First-principles data

AsSeI [P21/c]
functional: r2SCAN+rVV10
volumetric mass density: 5.17 g cm⁻³
ΔE vs. competing phases: -21 meV per atom
cohesive energy of the solid: 2.59 eV atom⁻¹